{"compound": "gaseous NHF", "system": "name: fluorohydridonitrogen", "method": "binary-encounter-Bethe (BEB) theory on Hartree-Fock orbitals with an ωB97M-V threshold", "remark": "not checked against measurements", "total electron-impact ionization cross section at 200 eV [Å²]": 2.69, "total electron-impact ionization cross section at 500 eV [Å²]": 1.75, "total electron-impact ionization cross section at 1000 eV [Å²]": 1.11}